First-principles data

## LiCuIn2S4 (I-4)
r2SCAN results
modulus of rigidity (G): 22 GPa
Young modulus: 59 GPa

## intermetallic LaZnSn (P6_3/mmc, #194)
r2SCAN results
modulus of rigidity (G): 45 GPa
Young modulus: 109 GPa

## strontium iron aluminum oxide (Sr2FeAlO6) (Fm-3m, #225)
r2SCAN+U results
modulus of rigidity (G): 113 GPa
Young modulus: 276 GPa

## I5 P1 Sr4 (C2/m, #12)
r2SCAN results
modulus of rigidity (G): 10 GPa
Young modulus: 26 GPa

## titanium molybdenum nitride (TiMoN2) (P6_3/mmc, #194)
r2SCAN results
modulus of rigidity (G): 138 GPa
Young modulus: 363 GPa

## sodium praseodymium telluride (NaPrTe2) (R-3m, #166)
r2SCAN+rVV10 results
modulus of rigidity (G): 19.7 GPa
Young modulus: 48.9 GPa

## magnesium beryllium hydride (MgBe2H6) (C2/c, #15)
r2SCAN+rVV10 results
modulus of rigidity (G): 26 GPa
Young modulus: 63 GPa

## barium lanthanum fluoride (BaLaF5) (C2/c, #15)
r2SCAN results
modulus of rigidity (G): 17 GPa
Young modulus: 47 GPa

## GeSiTe3 (P-31m)
r2SCAN+rVV10 results
modulus of rigidity (G): 13 GPa
Young modulus: 35 GPa

## Zn2SiSe4 (I-42m)
r2SCAN results
modulus of rigidity (G): 25 GPa
Young modulus: 62 GPa

## Cu2 O5 S2 Sc2 Sr3 (I4/mmm, #139)
r2SCAN results
modulus of rigidity (G): 50 GPa
Young modulus: 128 GPa

## Ba3Sc2O5Te (P4/mmm)
r2SCAN results
modulus of rigidity (G): 48 GPa
Young modulus: 120 GPa